When HgGa2 [Fm-3m] is calculated with GGA-PBE, the polycrystalline Poisson's ratio ν (Hill average) is 0.471, the polycrystalline P-wave velocity is 2.296 km/s, the speed of sound (shear waves, polycrystal) is 0.541 km/s and the Debye temperature derived from elastic moduli is 64.27 K. When body-centered cubic K is calculated with GGA-PBEsol, the polycrystalline Poisson's ratio ν (Hill average) is 0.344. In experiments on K (Im-3m), the Poisson's ratio is 0.35 (bcc, polycrystal, derived from measured elastic moduli).